First-principles data

| Crystal | Theory | Remark | Static (relaxed-ion) inverse interfacial capacitance [m²/F] | ΔEOT in the static (relaxed-ion) limit [Å] |
|---|---|---|---|---|
| film of monoclinic Al2O3(100) on IrO2(101) | r²SCAN+rVV10 | an idealized interface; this method failed its lab check | 1.0 | 0.3 |
| film of trigonal SiO2(10-10) on TiAl(101) | r²SCAN+rVV10 | an idealized interface; this method failed its lab check | -1.8 | -0.6 |
| film of trigonal La2O3(0001) on Fe(111) | r²SCAN+rVV10 | an idealized interface; this method failed its lab check | 0.4 | 0.1 |
| film of trigonal Si3N4(10-10) on NiSi2(110), which rearranged | r²SCAN+rVV10 | an idealized interface; this method failed its lab check | 0.3 | 0.1 |
| film of SrF2(110) on 1L MoSe2 | r²SCAN+rVV10 | an idealized interface; this method failed its lab check | 6.9 | 2.4 |
| film of SiC2N4(100) (distorted by relaxation) on phosphorene | r²SCAN+rVV10 | an idealized interface; this method failed its lab check | -3.4 | -1.2 |
| film of hexagonal BN(0001) on WC(11-20) | r²SCAN+rVV10 | an idealized interface; this method failed its lab check | -3.5 | -1.2 |
| film of HfO2(010) [Pbca] on Mo(100) | r²SCAN+rVV10 | an idealized interface; this method failed its lab check | -0.8 | -0.3 |
| film of Si2CN4(100) on Au(111) | r²SCAN+rVV10 | an idealized interface; this method failed its lab check | -1.8 | -0.6 |
| P21/c La2SiO5(010) on Im-3m Mo(100) | r²SCAN+rVV10 | an idealized interface; this method failed its lab check | -0.4 | -0.2 |
| film of BeO(10-10) on Pd(100) | r²SCAN+rVV10 | an idealized interface; this method failed its lab check | -1.1 | -0.4 |
| film of hexagonal BN(0001) on hexagonal Co(0001) | r²SCAN+rVV10 | an idealized interface; this method failed its lab check | -6.0 | -2.1 |
| P-3m1 La2O3(0001) on P63/mmc Ru(0001) | r²SCAN+rVV10 | an idealized interface; this method failed its lab check | 0.7 | 0.3 |
| film of Ca(OH)2(0001) on 1L MoTe2 | r²SCAN+rVV10 | an idealized interface; this method failed its lab check | 6.8 | 2.4 |
| film of t-ZrO2(001) on body-centered cubic W(100) | r²SCAN+rVV10 | an idealized interface; this method failed its lab check | -0.3 | -0.1 |
| film of ferroelectric orthorhombic HfO2(100) on Ni(100) | r²SCAN+rVV10 | an idealized interface; this method failed its lab check | 0.9 | 0.3 |
| film of t-HfO2(001) on WC(10-10) | r²SCAN+rVV10 | an idealized interface; this method failed its lab check | -0.7 | -0.2 |
| film of hexagonal BN(0001) on 1L MoSe2 | r²SCAN+rVV10 | an idealized interface; this method failed its lab check | 8.5 | 2.9 |
| film of cubic LaAlO3(110) (distorted by relaxation) on graphene | r²SCAN+rVV10 | an idealized interface; this method failed its lab check | 8.5 | 2.9 |
| film of CaZrO3(001) on Nb(110) | r²SCAN+rVV10 | an idealized interface; this method failed its lab check | -0.3 | -0.1 |
| Pnma LaYO3(100) on Pm-3m RuAl(110) | r²SCAN+rVV10 | an idealized interface; this method failed its lab check | 0.2 | 0.1 |
| film of YAlO3(001) on TiN(100) | r²SCAN+rVV10 | an idealized interface; this method failed its lab check | -5.0 | -1.7 |
| Fm-3m SrF2(111) on Im-3m Fe(111) | r²SCAN+rVV10 | an idealized interface; this method failed its lab check | -0.8 | -0.3 |
| film of LaYO3(001) on Mo(110) | r²SCAN+rVV10 | it rests on a soft mode; an idealized interface; this method failed its lab check | 0.4 | 0.1 |
| film of trigonal GeO2(10-10) on WN(0001) | r²SCAN+rVV10 | an idealized interface; this method failed its lab check | -1.0 | -0.4 |
| P21/c HfO2(10-1) on Pnma NiSi(011) | r²SCAN+rVV10 | an idealized interface; this method failed its lab check | 0.0 | 0.0 |
| film of t-HfO2(001) (distorted by relaxation) on HfN(100) | r²SCAN+rVV10 | an idealized interface; this method failed its lab check | -0.1 | 0.0 |
| film of BaF2(111) on TaC(100) | r²SCAN+rVV10 | an idealized interface; this method failed its lab check | -2.1 | -0.7 |
| Pca21 HfO2(100) on Im-3m W(100) | r²SCAN+rVV10 | an idealized interface; this method failed its lab check | -0.1 | 0.0 |
| Fm-3m ZrO2(111), distorted by relaxation, on Fm-3m Ir(111) | r²SCAN+rVV10 | it rests on a soft mode; an idealized interface; this method failed its lab check | 0.5 | 0.2 |
| film of monoclinic Al2O3(100) on Au(100) | r²SCAN+rVV10 | an idealized interface; this method failed its lab check | 2.3 | 0.8 |
| film of trigonal La2O3(0001) on Ir(110) | r²SCAN+rVV10 | an idealized interface; this method failed its lab check | -0.2 | -0.1 |